{"compound": "AsCl6CsMg", "space_group": "P312", "method": "r2SCAN+rVV10", "mean Bader charge (Cs) [e]": 0.90, "mean Bader charge (Mg) [e]": 1.74, "mean Bader charge (As) [e]": 1.38, "mean Bader charge (Cl) [e]": -0.67}
{"compound": "AgSb2 (silver antimonide)", "space_group": "P-3m1", "method": "r2SCAN+rVV10", "mean Bader charge (Ag) [e]": -0.10, "mean Bader charge (Sb) [e]": 0.05}
{"compound": "CaO8S2Sr", "space_group": "P-3m1", "method": "r2SCAN", "mean Bader charge (Sr) [e]": 1.73, "mean Bader charge (Ca) [e]": 1.70, "mean Bader charge (S) [e]": 4.11, "mean Bader charge (O) [e]": -1.46}
{"compound": "Mg3Ru5P4 (magnesium ruthenium phosphide)", "space_group": "Pm", "method": "r2SCAN", "mean Bader charge (Mg) [e]": 1.64, "mean Bader charge (Ru) [e]": -0.40, "mean Bader charge (P) [e]": -0.73}